[PET-OMAD-S+D3(BJ) (machine-learned potential)] HgMgSe2 [Pmc2_1], +1.2% isotropic strain within the (001) plane: volume = 26.8 Å³ per atom
[DFT-PBEsol] Pd2Ni4ZnCd5 [I4/mmm], at 3 GPa (remark: without LO-TO splitting): highest zone-center phonon = 245 cm⁻¹
[DFT-HSE06] Y2SH4 [R-3m]: theoretical smallest direct gap = 2.140 eV, hole mass (harmonic mean over directions) = 0.149 m_e
[DFT-r2SCAN] YMoN3 [Cmcm] (remark: doubtful): hole mass (harmonic mean over directions) = 0.756 m_e